{"compound": "PdTm2Ge", "space_group": "P2_1/m", "method": "r²SCAN", "enthalpy of formation [eV atom⁻¹]": -1.01}
{"compound": "Sc6Pd7Ga16", "space_group": "Fm-3m", "method": "r²SCAN", "net magnetization [μ_B/atom]": 0.00}
{"compound": "HoBiSe3", "space_group": "Pnma", "method": "r2SCAN+rVV10", "G-modulus [GPa]": 17, "elastic modulus [GPa]": 46}
{"compound": "Heusler Zn2AuAg", "method": "r²SCAN", "G-modulus [GPa]": 27, "elastic modulus [GPa]": 75}
{"compound": "InRh2La2", "space_group": "P4/mbm", "method": "r²SCAN", "net magnetization [μ_B/atom]": 0.00}
{"compound": "HgAg2SiSe3S", "space_group": "P1", "system": "(1 0 1) slab", "method": "r²SCAN", "E_surf [J/m²]": 0.27}
{"compound": "Bi3Sr5", "space_group": "P6_3/mcm", "system": "(0001) slab", "method": "r2SCAN+rVV10", "E_surf [J/m²]": 0.56}
{"compound": "Ca3SnSe4", "space_group": "R-3m", "method": "G0W0 from r2SCAN (with r2SCAN's spin-orbit coupling added)", "theoretical smallest direct gap from G0W0 with spin-orbit coupling [eV]": 2.42, "lowest direct bandgap relative to the fundamental bandgap (one-shot GW with spin-orbit interaction) [eV]": 0.00}
{"compound": "spinel Ga2CdO4", "method": "r²SCAN", "mass per unit volume [g/cc]": 6.54, "formation energy with respect to competing phases [meV/atom]": -17, "E_coh [eV atom⁻¹]": 4.42, "measured": "density = 6.62 g/cm³ (spinel, X-ray density)"}
{"compound": "Lu6Se2S3", "space_group": "C2/m", "method": "r²SCAN", "net magnetization [μ_B/atom]": 0.00}
{"compound": "MgNa2Si2O6", "space_group": "Fdd2", "method": "r²SCAN", "self-trapped hole level depth [eV]": 2.50, "self-trapping energy E_ST of a hole [eV]": 1.038}
{"compound": "Nb12MnBi3O36", "space_group": "P1", "system": "(1 0 0) slab", "method": "r²SCAN", "E_surf [J/m²]": 0.67}
{"compound": "Pt5Co4", "space_group": "I4/mmm", "system": "(1 1 0) slab", "method": "r²SCAN", "E_surf [J/m²]": 2.08}
{"compound": "RuNb2B2", "space_group": "P4/mnc", "system": "Ni interstitial", "method": "r²SCAN", "ΔV_rel(Ni_i) [Å3]": 17.7, "net cell magnetic moment change ΔM for one added Ni atom [μB]": 0.00}
{"compound": "Tl2ZnSiTe4", "space_group": "I-42m", "method": "r²SCAN", "enthalpy of formation [eV atom⁻¹]": -0.36}
{"compound": "SbB3O6", "space_group": "C2", "method": "DD-RSH-CAM", "theoretical band gap energy E_g from DD-RSH-CAM [eV]": 7.02}